First-principles data

When trigonal rubidium lithium osmium bromide RbLiOsBr6 (P312, no. 149) is calculated with r2SCAN+rVV10, the main component V_zz of the EFG tensor at Rb is -2.95 ×10²¹ V/m², the electric field gradient asymmetry η at the rubidium nucleus is 0.00, the magnitude of the Rb quadrupole coupling constant is 9.52 MHz, the highest pure quadrupole resonance frequency of rubidium is 4.76 MHz, the main component V_zz of the EFG tensor at Li is 0.016 ×10²¹ V/m² and the electric field gradient asymmetry η at the lithium nucleus is 0.00. When cubic rubidium manganese iodide Rb2MnI6 (Fm-3m, no. 225) is calculated with r2SCAN+U+rVV10, the main component V_zz of the EFG tensor at Rb is 0.00 ×10²¹ V/m², the main component V_zz of the EFG tensor at Mn is 0.00 ×10²¹ V/m², the main component V_zz of the EFG tensor at I is 45.3 ×10²¹ V/m², the electric field gradient asymmetry η at the iodine nucleus is 0.00, the magnitude of the I quadrupole coupling constant is 754 MHz and the highest pure quadrupole resonance frequency of iodine is 226 MHz. We ran r2SCAN on tetragonal intermetallic BaPd4In6 (I-42m, no. 121) and found that its main component V_zz of the EFG tensor at Ba is 8.83 ×10²¹ V/m², its electric field gradient asymmetry η at the barium nucleus is 0.00, its magnitude of the Ba quadrupole coupling constant is 50.4 MHz, its highest pure quadrupole resonance frequency of barium is 25.2 MHz, its main component V_zz of the EFG tensor at Pd is -4.47 ×10²¹ V/m² and its electric field gradient asymmetry η at the palladium nucleus is 0.45. When orthorhombic intermetallic Mn5NiPd6 (Immm, no. 71) is calculated with r2SCAN, the main component V_zz of the EFG tensor at Ni is -6.84 ×10²¹ V/m², the electric field gradient asymmetry η at the nickel nucleus is 0.38, the magnitude of the Ni quadrupole coupling constant is 26.8 MHz and the highest pure quadrupole resonance frequency of nickel is 13.7 MHz. When trigonal sodium copper magnesium fluoride NaCuMgF6 (P312, no. 149) is calculated with r2SCAN, the main component V_zz of the EFG tensor at F is 11.8 ×10²¹ V/m² and the electric field gradient asymmetry η at the fluorine nucleus is 0.42. When Li2BaMg2Si2 (R-3m) is calculated with r2SCAN, the main component V_zz of the EFG tensor at Si is 0.93 ×10²¹ V/m² and the electric field gradient asymmetry η at the silicon nucleus is 0.00. We ran r2SCAN on rhombohedral AmOF (R-3m, no. 166) and found that its main component V_zz of the EFG tensor at O is -0.43 ×10²¹ V/m², its electric field gradient asymmetry η at the oxygen nucleus is 0.00, its magnitude of the O quadrupole coupling constant is 0.264 MHz, its highest pure quadrupole resonance frequency of oxygen is 0.079 MHz, its main component V_zz of the EFG tensor at F is 1.26 ×10²¹ V/m² and its electric field gradient asymmetry η at the fluorine nucleus is 0.00. When orthorhombic hafnium zirconium cobalt silicide Hf2ZrCo2Si3 (Cmcm, no. 63) is calculated with r2SCAN, the main component V_zz of the EFG tensor at Hf is 7.68 ×10²¹ V/m², the electric field gradient asymmetry η at the hafnium nucleus is 0.48, the magnitude of the Hf quadrupole coupling constant is 626 MHz, the highest pure quadrupole resonance frequency of hafnium is 131 MHz, the main component V_zz of the EFG tensor at Zr is -4.04 ×10²¹ V/m² and the electric field gradient asymmetry η at the zirconium nucleus is 0.83. When monoclinic sodium silver cadmium chloride NaAgCd2Cl6 (C2/c, no. 15) is calculated with r2SCAN+rVV10, the main component V_zz of the EFG tensor at Na is -0.23 ×10²¹ V/m², the electric field gradient asymmetry η at the sodium nucleus is 0.70, the magnitude of the Na quadrupole coupling constant is 0.590 MHz, the highest pure quadrupole resonance frequency of sodium is 0.318 MHz, the main component V_zz of the EFG tensor at Ag is 2.38 ×10²¹ V/m² and the electric field gradient asymmetry η at the silver nucleus is 0.74. We ran r2SCAN on orthorhombic manganese iron aluminum silicide MnFeAlSi (Pmmm, no. 47) and found that its main component V_zz of the EFG tensor at Mn is -3.66 ×10²¹ V/m², its electric field gradient asymmetry η at the manganese nucleus is 0.95, its magnitude of the Mn quadrupole coupling constant is 29.2 MHz, its highest pure quadrupole resonance frequency of manganese is 7.78 MHz, its main component V_zz of the EFG tensor at Fe is -1.94 ×10²¹ V/m² and its electric field gradient asymmetry η at the iron nucleus is 0.54. When orthorhombic SrHAsO4·H2O (Pbca, no. 61) is calculated with r2SCAN, the main component V_zz of the EFG tensor at Sr is 5.53 ×10²¹ V/m², the electric field gradient asymmetry η at the strontium nucleus is 0.83, the magnitude of the Sr quadrupole coupling constant is 40.8 MHz, the highest pure quadrupole resonance frequency of strontium is 6.41 MHz, the main component V_zz of the EFG tensor at As is 10.5 ×10²¹ V/m² and the electric field gradient asymmetry η at the arsenic nucleus is 0.06. When monoclinic lanthanum iridium oxide La2IrO6 (P21/c, no. 14) is calculated with r2SCAN, the main component V_zz of the EFG tensor at La is -10.4 ×10²¹ V/m², the electric field gradient asymmetry η at the lanthanum nucleus is 0.39, the magnitude of the La quadrupole coupling constant is 51.6 MHz and the highest pure quadrupole resonance frequency of lanthanum is 10.9 MHz. We ran r2SCAN on ZrRuP (Pnma) and found that its main component V_zz of the EFG tensor at Zr is -4.69 ×10²¹ V/m², its electric field gradient asymmetry η at the zirconium nucleus is 0.15, its magnitude of the Zr quadrupole coupling constant is 20.0 MHz, its highest pure quadrupole resonance frequency of zirconium is 5.96 MHz, its main component V_zz of the EFG tensor at Ru is 4.18 ×10²¹ V/m² and its electric field gradient asymmetry η at the ruthenium nucleus is 0.17. When trigonal cerium iron iodide CeFeI6 (P-31m, no. 162) is calculated with r2SCAN+U+rVV10, the main component V_zz of the EFG tensor at Fe is -18.8 ×10²¹ V/m², the electric field gradient asymmetry η at the iron nucleus is 0.00, the main component V_zz of the EFG tensor at I is 20.0 ×10²¹ V/m², the electric field gradient asymmetry η at the iodine nucleus is 0.94, the magnitude of the I quadrupole coupling constant is 333 MHz and the highest pure quadrupole resonance frequency of iodine is 88.9 MHz. We ran r2SCAN on NaTm(SO4)2 (P21/m) and found that its main component V_zz of the EFG tensor at Na is -1.45 ×10²¹ V/m², its electric field gradient asymmetry η at the sodium nucleus is 0.84, its magnitude of the Na quadrupole coupling constant is 3.64 MHz and its highest pure quadrupole resonance frequency of sodium is 2.02 MHz. When triclinic silver iodide AgI2 (P-1, no. 2) is calculated with r2SCAN+rVV10, the main component V_zz of the EFG tensor at Ag is 3.72 ×10²¹ V/m² and the electric field gradient asymmetry η at the silver nucleus is 0.41. When monoclinic rubidium cadmium zinc sulfide Rb2CdZn2S4 (C2/m, no. 12) is calculated with r2SCAN+rVV10, the main component V_zz of the EFG tensor at Zn is -3.44 ×10²¹ V/m², the electric field gradient asymmetry η at the zinc nucleus is 0.87, the magnitude of the Zn quadrupole coupling constant is 10.1 MHz and the highest pure quadrupole resonance frequency of zinc is 2.74 MHz. We ran r2SCAN+rVV10 on tetragonal cesium indium tin bromide Cs2InSn2Br7 (I4/mmm, no. 139) and found that its main component V_zz of the EFG tensor at Cs is -3.13 ×10²¹ V/m², its electric field gradient asymmetry η at the cesium nucleus is 0.00, its magnitude of the Cs quadrupole coupling constant is 0.260 MHz, its highest pure quadrupole resonance frequency of cesium is 0.056 MHz, its main component V_zz of the EFG tensor at In is 0.046 ×10²¹ V/m² and its electric field gradient asymmetry η at the indium nucleus is 0.00. When Tl4HgF4 (I4/m) is calculated with r2SCAN+rVV10, the main component V_zz of the EFG tensor at Tl is -16.9 ×10²¹ V/m², the electric field gradient asymmetry η at the thallium nucleus is 0.56, the main component V_zz of the EFG tensor at F is -2.48 ×10²¹ V/m² and the electric field gradient asymmetry η at the fluorine nucleus is 0.95. We ran r2SCAN on cubic potassium hexafluoroantimonate and found that its main component V_zz of the EFG tensor at K is 2.47 ×10²¹ V/m², its electric field gradient asymmetry η at the potassium nucleus is 0.00, its magnitude of the K quadrupole coupling constant is 3.61 MHz, its highest pure quadrupole resonance frequency of potassium is 1.80 MHz, its main component V_zz of the EFG tensor at Sb is -0.87 ×10²¹ V/m² and its electric field gradient asymmetry η at the antimony nucleus is 0.00. When Ba2AuZrTe5 (Cmc21) is calculated with r2SCAN+rVV10, the main component V_zz of the EFG tensor at Zr is -4.35 ×10²¹ V/m², the electric field gradient asymmetry η at the zirconium nucleus is 0.17, the magnitude of the Zr quadrupole coupling constant is 18.5 MHz and the highest pure quadrupole resonance frequency of zirconium is 5.52 MHz. We ran r2SCAN+rVV10 on RaSr2As2 (P-3m1) and found that its main component V_zz of the EFG tensor at As is 1.90 ×10²¹ V/m², its electric field gradient asymmetry η at the arsenic nucleus is 0.00, its magnitude of the As quadrupole coupling constant is 14.3 MHz and its highest pure quadrupole resonance frequency of arsenic is 7.15 MHz. We ran r2SCAN on CaY5Ag6 (Cmmm) and found that its main component V_zz of the EFG tensor at Ca is -0.20 ×10²¹ V/m², its electric field gradient asymmetry η at the calcium nucleus is 0.81, its magnitude of the Ca quadrupole coupling constant is 0.202 MHz and its highest pure quadrupole resonance frequency of calcium is 0.040 MHz. When trigonal NaGd(SO4)2·H2O (P3221, no. 154) is calculated with r2SCAN, the main component V_zz of the EFG tensor at S is -0.37 ×10²¹ V/m², the electric field gradient asymmetry η at the sulfur nucleus is 0.76, the magnitude of the S quadrupole coupling constant is 0.619 MHz and the highest pure quadrupole resonance frequency of sulfur is 0.338 MHz. We ran r2SCAN on tetragonal yttrium iridium copper boride YIr2CuB (P4/mmm, no. 123) and found that its main component V_zz of the EFG tensor at B is 1.16 ×10²¹ V/m², its electric field gradient asymmetry η at the boron nucleus is 0.00, its magnitude of the B quadrupole coupling constant is 1.13 MHz and its highest pure quadrupole resonance frequency of boron is 0.567 MHz. We ran r2SCAN+rVV10 on C11H8IN3O (P-1) and found that its main component V_zz of the EFG tensor at O is -15.4 ×10²¹ V/m², its electric field gradient asymmetry η at the oxygen nucleus is 0.18, its magnitude of the O quadrupole coupling constant is 9.54 MHz, its highest pure quadrupole resonance frequency of oxygen is 2.84 MHz, its main component V_zz of the EFG tensor at I is 107 ×10²¹ V/m² and its electric field gradient asymmetry η at the iodine nucleus is 0.04. We ran r2SCAN on monoclinic Li4FePo3O12 (P2, no. 3) and found that its main component V_zz of the EFG tensor at Fe is -1.88 ×10²¹ V/m² and its electric field gradient asymmetry η at the iron nucleus is 0.33. When trigonal La3Rh9GeB2 (P-3m1, no. 164) is calculated with r2SCAN, the main component V_zz of the EFG tensor at Ge is -1.13 ×10²¹ V/m², the electric field gradient asymmetry η at the germanium nucleus is 0.00, the magnitude of the Ge quadrupole coupling constant is 5.36 MHz, the highest pure quadrupole resonance frequency of germanium is 0.894 MHz and the main component V_zz of the EFG tensor at B is 0.01 ×10²¹ V/m². When orthorhombic intermetallic Pd5Pt2Al (Pbam, no. 55) is calculated with r2SCAN, the main component V_zz of the EFG tensor at Al is -0.48 ×10²¹ V/m², the electric field gradient asymmetry η at the aluminum nucleus is 0.99, the magnitude of the Al quadrupole coupling constant is 1.70 MHz and the highest pure quadrupole resonance frequency of aluminum is 0.450 MHz. We ran r2SCAN+U on clinopyroxene NaCrGe2O6 and found that its main component V_zz of the EFG tensor at Na is 1.10 ×10²¹ V/m², its electric field gradient asymmetry η at the sodium nucleus is 0.34, its magnitude of the Na quadrupole coupling constant is 2.78 MHz, its highest pure quadrupole resonance frequency of sodium is 1.41 MHz, its main component V_zz of the EFG tensor at Cr is -0.82 ×10²¹ V/m² and its electric field gradient asymmetry η at the chromium nucleus is 0.95. When tetragonal intermetallic TiVCu4Zn2 (P4/mmm, no. 123) is calculated with r2SCAN, the main component V_zz of the EFG tensor at Ti is -0.50 ×10²¹ V/m², the electric field gradient asymmetry η at the titanium nucleus is 0.15, the magnitude of the Ti quadrupole coupling constant is 3.00 MHz, the highest pure quadrupole resonance frequency of titanium is 0.641 MHz, the main component V_zz of the EFG tensor at V is 1.42 ×10²¹ V/m² and the electric field gradient asymmetry η at the vanadium nucleus is 0.54. When CoZnGa (Pmmm) is calculated with r2SCAN, the main component V_zz of the EFG tensor at Co is 3.98 ×10²¹ V/m², the electric field gradient asymmetry η at the cobalt nucleus is 0.17, the magnitude of the Co quadrupole coupling constant is 40.4 MHz, the highest pure quadrupole resonance frequency of cobalt is 8.64 MHz, the main component V_zz of the EFG tensor at Zn is 10.8 ×10²¹ V/m² and the electric field gradient asymmetry η at the zinc nucleus is 0.59.